DFT results

r²SCAN+rVV10 gives a Ge adatom on Ir(100) a distance to the nearest Ir atom (at the easiest hop's saddle) of 2.41 Å, a height above the clean surface's outermost atom (at the easiest hop's saddle) of 2.02 Å, a Bader charge (at the easiest hop's saddle) of 0.53 e and a magnitude of its Hirshfeld spin moment (at the easiest hop's saddle) of 0.00 μB.